First-principles data

According to r2SCAN meta-GGA, W (space group Im-3m) (in compression along [111], other stresses relaxed) has a length of the most stretched W–W bond at 0% compressive strain of 2.743 Å, a length of the most stretched W–W bond at 0.8% compressive strain of 2.746 Å, a length of the most stretched W–W bond at 2% compressive strain of 2.751 Å, a length of the most stretched W–W bond at 4% compressive strain of 2.759 Å, a length of the most stretched W–W bond at 6% compressive strain of 2.769 Å and a length of the most stretched W–W bond at 8% compressive strain of 2.777 Å.